{"formula": "S₄SiSr₂", "sg": "Pnma", "xc": "r2SCANh", "magnetization M [Bohr magnetons per atom]": 0.00}
{"formula": "RbNaV2O6", "sg": "C2/c", "xc": "r2SCAN meta-GGA", "magnetization M [Bohr magnetons per atom]": 0.00}
{"formula": "monocarbonate AFm (Ca₄Al₂(CO₃)(OH)₁₂·5H₂O)", "xc": "r2SCAN+rVV10", "magnetization M [Bohr magnetons per atom]": 0.00}
{"formula": "F₂FeO₄Rb₂S", "sg": "P-1", "xc": "r2SCAN+U", "magnetization M [Bohr magnetons per atom]": 0.00}
{"formula": "CHfTi₈", "sg": "P6₃/mmc", "xc": "r2SCAN meta-GGA", "magnetization M [Bohr magnetons per atom]": 0.00}
{"formula": "Al₃Cs₂F₁₂Na", "sg": "R-3m", "xc": "r2SCAN0", "magnetization M [Bohr magnetons per atom]": 0.00}
{"formula": "CrNa₂O₄Ti", "sg": "C2/m", "xc": "r2SCAN+U", "remark": "the magnetic order is undecided", "magnetization M [Bohr magnetons per atom]": 0.25}
{"formula": "AgCaN", "sg": "I4/mmm", "xc": "r2SCAN+rVV10", "magnetization M [Bohr magnetons per atom]": 0.00}
{"formula": "Cs₃P₇", "sg": "R3", "xc": "HSEsol", "magnetization M [Bohr magnetons per atom]": 0.00}
{"formula": "AuGaGd", "sg": "Imm2", "xc": "r2SCAN meta-GGA", "magnetization M [Bohr magnetons per atom]": 0.02}
{"formula": "Co5Be4As", "sg": "R-3m", "xc": "r2SCAN meta-GGA", "magnetization M [Bohr magnetons per atom]": 0.00}
{"formula": "Ca₂CdMgS₄", "sg": "R-3m", "xc": "r2SCAN+rVV10", "magnetization M [Bohr magnetons per atom]": 0.00}